Calculated properties

We ran LDA on Ge2V2Te5 in #164 (remark: doubtful) and found that its electronic density of states near the Fermi level (within about 0.2 eV) is 0.871 states/eV per atom.

We ran PBEsol0 on BiRu2AsO6 in #146 (under an applied pressure of 12 GPa) and found that its calculated band gap Eg is 0.00 eV.